Computed values

tetragonal (P42/nmc) ZrO2 with La on 6.25% of the cation sites, Y on 6.25% of the cation sites and compensating vacancies on 3.12% of the O sites, stress-free, one quasi-random Zr28La2Y2O62 cell
functional: r2SCAN+rVV10
effective coordination number around La: 7.8
mean bond length around La: 2.438 Å
effective coordination number around Zr: 6.8
mean bond length around Zr: 2.158 Å
effective coordination number around Y: 7.3
mean bond length around Y: 2.322 Å

m-HfO2, interstitial Fe atom
functional: r2SCAN
remark: this charge state isn't settled
Fe–O nearest-neighbour bond length for charge +2: 1.88 Å

gaseous CoO2⁻, quintet, anion of: cobalt dioxide
functional: ωB97X-D3(BJ)
ω_1 (harmonic, 4 modes in ascending order): 116 cm⁻¹
ω_2 (harmonic, 4 modes in ascending order): 117 cm⁻¹
ω_3 (harmonic, 4 modes in ascending order): 804 cm⁻¹
ω_4 (harmonic, 4 modes in ascending order): 884 cm⁻¹

otherwise clean germanium (001)-(2×1) surface, reaction Br* + H* → HBr(g) (recombinative desorption) at neighbouring atoms of two dimers in one row (Ge-Br and Ge-H), surface supercell of 2.56 nm²
functional: RPBE//r2SCAN+rVV10
remark: r2SCAN+rVV10 missed its lab check on barriers; no saddle was found
reaction barrier: 1.29 eV

one Cr atom on free-standing graphene with a six-atom hole (one ring) whose 6 rim atoms each carry one H, where it lands
functional: r2SCAN+rVV10
electrons lost by Cr according to Bader charge analysis: 0.44 e
μ_Cr (Hirshfeld): 5.12 μB
net spin moment: 6 μB
d_min(Cr–C): 2.40 Å

organosilicate glass (SiCOH) with two methyl groups to three Si (modelled as Si27C18O45H54), reaction Si-CH3 + H2O → Si-OH + CH4 of one molecule with one Si-CH3 bond, at one 1.83 Å bond picked for a low transition state, with the attacked Si bonded to 3 O and 1 C, and the leaving C to 3 H and 1 Si at angles of 110°, 111° and 113° to the bond, at the transition state
functional: r2SCAN+rVV10
remark: the glass is a bond-switching model
imaginary frequency (rest of the glass fixed): 1148 cm⁻¹
separation between the Si under attack and the departing C: 2.15 Å
distance between the attacked Si and the O of the molecule: 1.81 Å
distance between the O of the molecule and the transferred H: 1.24 Å
distance between the leaving C and the transferred H: 1.36 Å

a (001) superlattice of rutile TiO2 and SnO2, 7 and 1 cation planes in turn, stress-free, space group Pmna, the ideal rutile cell's axes a ≤ b, single domain at 0 K and fixed strain
functional: PBEsol
remark: the same calculation in r2SCAN+rVV10 missed its lab check; undoped rutile TiO2 comes out much too soft
relative permittivity perpendicular to the layers, evaluated between ±1 MV/cm: 206
P(1 MV/cm) − P(0) normal to the layers: 18.15 μC/cm2
energy stored per unit volume at 1 MV/cm along the layer normal: 8.16 J/cm³

rutile GeO2, F-N pair (F_{O}–N_{O}), defect charge of 0
functional: r2SCAN
remark: such values missed their lab check
initial-state Ge 2p BE shift vs. the perfect crystal (avg. of 2 atoms, 1.5 Å from defect center): -0.08 eV
initial-state O 1s BE shift vs. the perfect crystal (avg. of 4 atoms, 2.4 Å from defect center): -0.05 eV
Ge 2p binding energy shift relative to defect-free bulk in the initial-state approximation (single atom 3.1 Å from the defect centre): -0.38 eV
Ge 2p binding energy shift relative to defect-free bulk in the initial-state approximation (single atom 3.2 Å from the defect centre): 0.28 eV
initial-state O 1s BE shift vs. the perfect crystal (avg. of 4 atoms, 3.6 Å from defect center): 0.14 eV
initial-state O 1s BE shift vs. the perfect crystal (avg. of 4 atoms, 3.7 Å from defect center): -0.16 eV

stepped Si(001)-(2×1) with rebonded SB steps, H-terminated except at the reaction site, reaction AsH2* + H* → AsH* + H2(g) (elimination from an adsorbed fragment; the group's H leaves with the other site's H) at two neighbouring rebonded atoms at a step's foot (Si-AsH2 and Si-H), surface supercell of 4.73 nm²
functional: HSE06-D3(BJ)//r2SCAN+rVV10
remark: not checked against measurements; a spin crossing wasn't calculated; the path's product lies well above the lowest
ΔE‡_rev (adsorbed products): 0.10 eV

gas-phase reaction InH3 + H2S → InH2(SH) + H2
functional: CCSD(T)//PBE0-D3(BJ)
remark: not checked against measurements
heat of reaction at 298 K (ΔH, negative if exothermic): -85.2 kJ/mol

GaAs:O (F-43m, N_O = 8.1×10²⁰ cm⁻³, 3.7% of As sites), neutral dopants in a periodic supercell, undoped r2SCAN lattice parameters, without SOC
functional: TASK on r2SCAN geometries
remark: not checked against measurements; the conduction band edge is ill-defined
change in energy on doping of the lowest level arising from the conduction band edge splitting: -1.515 eV
spectral weight of the lowest level of the split conduction band edge: 27 %
E(2nd-lowest split CBM level, doped) − E_CBM(undoped): 0.230 eV
spectral weight of the second-lowest CBM-derived level: 66 %

AlTi2N in P63/mmc, Si on the N site
functional: optB86b-vdW on r2SCAN geometries
remark: not checked against measurements
Si impurity formation energy, referenced to bulk Si and N2: 5.81 eV

gas-phase reaction ZnH(vinyl) → ZnH2 + C2H2
functional: r2SCAN-D4//PBE0-D3(BJ)
remark: not checked against measurements
heat of reaction at 298 K (ΔH, negative if exothermic): 173.9 kJ/mol

zinc blende CdS, Mo on the Cd site
functional: DD-RSH-CAM
remark: less sure for a partly filled d or f shell
transition level ε(+/2+) measured from the VBM: 1.54 eV
transition level ε(+/2+) measured down from the CBM: 1.14 eV
transition level ε(0/+) measured from the VBM: 2.24 eV
transition level ε(0/+) measured down from the CBM: 0.44 eV

isolated neutral F–W atom pair, lowest state found, φ defined by V(r) = (Z_1Z_2e²/4πε_0r)φ(r)
functional: scalar-relativistic r2SCAN
remark: not checked against measurements; lacks spin-orbit coupling, which matters here
screening function of the repulsive pair potential at 0.8 Å: 0.0137
screening function of the repulsive pair potential at 0.9 Å: 0.00896
screening function of the repulsive pair potential at 1 Å: 0.00578
screening function of the repulsive pair potential at 1.1 Å: 0.00358
screening function of the repulsive pair potential at 1.2 Å: 0.00205
screening function of the repulsive pair potential at 1.3 Å: 0.000984

bare Ru(0001), bis(ethylcyclopentadienyl)ruthenium adsorbed on a full inhibitor layer of diethyl disulfide (bound by Et2S2 → 2 C2H5S*; 2.5 per nm²), less one molecule per cell,, 1.57 nm² cell
functional: r2SCAN+rVV10
shortest adsorbate–surface C–Ru distance (C of the adsorbate, Ru of the surface): 2.63 Å
vertical distance of the precursor's Ru above the undisturbed layer's highest heavy atom: 0.6 Å
net Bader charge of the adsorbed molecule: -0.06 e